Calculated properties

With DFT (r2SCAN), we obtain for Al3As3BiGa (No. 160) a heat of formation of -0.39 eV/atom.
Calculations on a neutral interstitial argon atom in Cl6KLiPd (No. 149) (27-atom cell, from the pure elements) with DFT-PBEsol yield a formation enthalpy of 0.40 eV.
Calculations on Zn6S5Se (C222) with hybrid DFT (HSE06) yield a cell volume per atom of 20.5 A^3/atom.
With DFT-PBEsol, we obtain for a neutral molybdenum vacancy in MoRu2Si (No. 123) (32-atom cell) a N(E) within ~0.4 eV of EF of 0.619 states/eV per atom.